Computed values

compound & symmetry & case & theory & result \\
\hline
(010) Er₂K₂B₂TeO₁₀ surface & P2₁/c & - & r²SCAN & specific surface energy 0.63 J/m² \\
RuCuO₄ & Cmmm & - & r²SCAN & largest local moment 0.65 μB; magnetic polarization J 0.00 T; absolute value of the spin polarization at EF 0.00 %; magnetic energy difference ΔE = E_other − EFM (lowest-energy other order) -33 meV per magnetic atom \\
AgNbS2 & P63mc & gap: own, wavelength: 365, period: 100, width: 30, height: 150 & Meep, on r2SCAN+rVV10 & wire grid polarizer contrast ratio at 365 nm 23.3 dB; TM transmittance of the wire-grid polarizer at 365 nm 68 % \\
OsSbTe & P21/c & - & perturbation theory (r2SCAN) & AMSET input high-frequency relative permittivity 16.5 \\
(321) V-phase Ni₄Nb₄Si₇ surface & - & no spin & r²SCAN & specific surface energy 2.15 J/m² \\
Ba2Mg2CuP3 & P63/mmc & - & r2SCAN+rVV10 & volume per atom 24.1 Å^3/atom \\
Ho₂GeCl₂ & P3̄m1 & - & HSE06+D3 & mean phonon thermal conductivity κph at 300 K for isotopically pure material (Boltzmann transport, HSE06) 5.79 W m-1 K-1 \\
RuMn₃ & P4/mmm & - & r²SCAN & bulk modulus 134 GPa \\
YHf3N4 & Cmmm & - & r²SCAN & net spin moment 0.00 Bohr magnetons per atom \\
In₂Zn₃Se₆ & R3 & - & derived from AMSET without the carriers' screening of phonons (r2SCAN's bands fitted to HSE06's, with spin-orbit coupling), and from the phonons' Boltzmann equation (r2SCAN) & figure of merit zT at 900 K and optimal hole doping, with κl scaled from its 300 K value 0.359 \\
WAl₂O₆ & P4₂/mnm & - & r²SCAN & computed Eg (direct) 2.01 eV \\
ScSbO₄ & Cmmm & - & HSE & computed band gap Eg 3.50 eV \\